DFT results

[hybrid DFT (HSE06)] AgZn2GaS4, (100) thin film, ~11 Å thick ({110} of the parent tetragonal lattice), outermost S replaced by O: electron affinity = 4.25 eV